Simulation summary

| Crystal | Space group | Functional | Remark | E_form [eV per atom] |
|---|---|---|---|---|
| MgAgInSi | Cm, No. 8 | DFT-r2SCAN | - | 0.08 |
| Rb₂LiZrOF₅ | I4mm, No. 107 | DFT-r2SCAN | - | -3.39 |
| Re₃S₅Se | P3m1, No. 156 | r2SCAN+D3(BJ)-ATM | - | -0.37 |
| ordered In₀.₅Al₀.₅Te | I4/mcm, No. 140 | DFT-r2SCAN | - | -0.47 |
| LuGa₄AlP₆ | P3m1, No. 156 | PET-OMat-S (machine-learned potential) | - | -0.52 |
| LiTaN₂ | I4̄2d, No. 122 | RPA@r2SCAN | - | -0.99 |
| Ti₃Ge | Pm3̄n, No. 223 | DFT-HSE06 | doubtful: it includes the strain energy of another functional's geometry | -0.41 |
| Cu₂ZnGeS₂Se₂ | Fmm2, No. 42 | PET-MAD-S 1.6 (machine-learned potential) | - | -0.51 |
| AlAgCu2 | P4mm | DFT-HSE06 | doubtful: it includes the strain energy of another functional's geometry | -0.07 |
| CaLaZn | I4mm, No. 107 | DFT-r2SCAN | - | -0.19 |
| Cu₂PtNiAl₂ | P4mm, No. 99 | DFT-r2SCAN | - | -0.32 |
| TaAu | Pmmn, No. 59 | MACE-MPA-0 (machine-learned potential) | doubtful: it relaxed to a cell whose proportions differ from the given one's by over 8% | -0.08 |
| V₂GaC | R3m, No. 160 | r2SCAN+SOC | - | -0.60 |
| NaLi₂AsBr₆ | R3̄, No. 148 | DFT-HSE06 | - | -1.22 |
| Hg₂Zn₃S₄Se | R3m, No. 160 | DFT (LDA) | - | -0.59 |
| Mg6Al2N | Fm-3m | MS0 | - | -0.18 |
| LiCu₂BiS₄ | I4̄2m, No. 121 | r2SCAN-L | doubtful: it includes the strain energy of another functional's geometry | -0.48 |
| Y₂Rh₆BC | Fm3̄m, No. 225 | DFT-PBEsol | - | -0.67 |
| BaCaY₄O₈ | F4̄3m, No. 216 | r2SCAN+D3(BJ) | - | -3.63 |
| Ca₆Se₃S₂ | C2/m, No. 12 | DFT-r2SCAN | - | -2.12 |
| CsLiTe | P6̄m2, No. 187 | PBEsol+D3(BJ) | - | -1.12 |
| Cs2CaGeCl6 | Fm-3m | WC | - | -2.02 |
| SrPdCu₂ | R3̄m, No. 166 | DFT-PBEsol | - | -0.21 |
| Ag5In | P-62m | vdW-DF3-opt1 | - | -0.04 |